Crystal  Symmetry  System  Method  Remark  Result
isolated neutral Kr–La atom pair  -  ΔE = E_pair − ΣE_atom, lowest electronic state identified  scalar-relativistic MP2  not checked against measurements  energy relative to the separated atoms at R = 1 Å 259.6 eV; energy relative to the separated atoms at R = 1.1 Å 180.4 eV; energy relative to the separated atoms at R = 1.2 Å 127.3 eV; energy relative to the separated atoms at R = 1.3 Å 89.74 eV; energy relative to the separated atoms at R = 1.4 Å 63.50 eV; energy relative to the separated atoms at R = 1.5 Å 45.20 eV
one Ir atom on free-standing monolayer 1T-PtS2 with two S vacancies, one in each face and as close as they can be  -  -  r2SCAN+rVV10  not checked against measurements; the empty opening is metastable; a trap on the path costs more to leave; leaving the opening costs more  ΔE‡ for passage through the sheet, relative to the landing site 1.56 eV
Ge on Zn's site with added H near the interface of amorphous Al2O3 on amorphous InGaZn4O7  -  2.3 Å into the amorphous InGaZn4O7 from interface 1  HSE  one site in one model  net spin magnetic moment in charge state +1 0.00 μB
gas-phase DEA reaction SnF2I + e⁻ → SnFI⁻ + F  -  -  B2GP-PLYP-D3(BJ)//ωB97X-D3(BJ)  not checked against measurements  thermodynamic energy threshold E_thr at 0 K 1.37 eV
wurtzite ZnO  P63mc  Sr on Zn's site  DD-RSH-CAM  a charge may not be stable; a further charge may be stable  highest thermodynamically stable charge state 2 e; lower limit of the stable charge states 0.00 e
gas-phase dissociative ionization e⁻ + SiF3(NEt2) → SiF3 + NEt2⁺ (rearranged) + 2 e⁻  -  -  r2SCAN-D4//ωB97X-D3(BJ)  not checked against measurements  thermodynamic energy threshold E_thr at 0 K 9.41 eV
antiparallel bilayer of GaS on H-MoTe2 in AbA CbbC stacking  -  site letters run upward, cations lowercase and anions uppercase, layers constrained to equal in-plane lattice constants  HSE06-D3(BJ) on r2SCAN+rVV10 geometries  not checked against measurements; sensitive to the layer spacing, which this method didn't relax  energy relative to AbA BaaB stacking 14.67 meV per unit cell
amorphous SiO2 on rutile SnO2(101)  -  Sn atom (bonded to 6 O at 2.05 to 2.08 Å; 6.5 Å into the rutile SnO2 from the interface) in a stack  HSE  one small model of the interface  q_Sn (IAO, ground state) 1.77 e
pristine Ru(0001)  -  C atom (bonded to 3 H and C; one of 3 alike) of intact adsorbed NEt3, at a coverage of 0.99/nm²  r2SCAN+rVV10  -  C-H bond distance 1.09 angstrom; internuclear distance of the carbon-carbon bond 1.52 angstrom; height z (z = 0 at the top heavy atom of the adsorbate-free surface) 4.3 angstrom
oxygen vacancy with incorporated nitrogen near the interface between amorphous HfO2 and the amorphous InGa3Zn2O8 beneath it  -  0.1 angstroms inside the HfO2 (amorphous) from interface 2  HSE  one site in one model; the defect moves or rebonds away from this site; a lower structure may be missing; includes a wider rearrangement of the stack; not checked against measurements  N binding energy at fixed charge state q = +2 (free-atom reference, positive = bound) 1.73 eV
InEt3 adsorbed on amorphous InGaZnO4 with 6.9 OH per nm²  -  adsorbed as the whole molecule, 0.86 per square nanometre  r2SCAN+rVV10  one small patch, and a learned potential made the glass; the surface is metastable, as it has a lower form  length of the shortest adsorbate-to-surface In-O bond 2.29 angstrom; largest In-C bond length change upon adsorption 0.029 angstrom
clean (-111)-oriented slab of monoclinic ZrO2  -  reaction Zr* + 2 BBr3(g) → [2 B in Zr's place, with 2 Br adsorbed]* + ZrBr4(g) at a top Zr atom (originally bonded to 6 O), 1.33 nm² supercell  r2SCAN+rVV10  not checked against measurements  conversion reaction energy -5.76 eV